First-principles data

Crystal  Symmetry  Case  Theory  Result  lab value
MnAu₁₄Sn  #123  -  PBEsol+DMFT  largest long-lived d-shell local moment in the paramagnetic state 3.895 μB; maximum equal-time d-shell moment 3.964 μB  -
Sr₄MgZn₃Ge₄  #15  -  DFT-HSE06  calculated Eg 0.00 eV  -
CaCu₂SiSe₃Te  #38  Cm-ordered, unlike-pair fraction 41%  DFT-PBEsol  calculated Eg 0.80 eV  -
wurtzite-stannite Cu2ZnGeS4  Pmn21  +0.8% uniaxial strain along [010]  HSEsol  calculated Eg 1.74 eV  unstrained Cu2ZnGeS4 (wurtz-stannite, Pmn21): band gap = 2.14 eV (indirect, E parallel to b, extrapolated to 0 K, polarised optical absorption)